DFT results

With DD-PBE0 on HSE06 geometries, we obtain for As on Si's site next to interstitial H in 4H-SiC (P63mc) (4H polytype, charge +1, spin 1/2, on the quasi-cubic site of Si, about Cs symmetry, nucleus: Si with 4 C at 1.87 to 1.89 Å, 3.04 Å from the atom with the most spin, mean of 2 alike) (remark: this charge is never the stable one; the isotropic part lacks core polarization) a ²⁹Si isotropic hyperfine coupling constant of -22.2 MHz and a silicon-29 dipolar hyperfine coupling constant (A∥ − A_iso)/2 of -2.26 MHz.
With DD-PBE0 on HSE06 geometries, we obtain for carbon incorporated on the silicon sublattice paired with oxygen incorporated on the nitrogen sublattice in β-Si₃N₄ (charge -2, spin 1/2, on the N site with 3 Si at a mean 1.74 Å, about C1 symmetry, nucleus: Si with 4 N at 1.72 to 1.74 Å, 2.51 Å from the atom with the most spin) (remark: the isotropic part lacks core polarization) a ²⁹Si isotropic hyperfine coupling constant of -10.4 MHz and a silicon-29 dipolar hyperfine coupling constant (A∥ − A_iso)/2 of -0.95 MHz.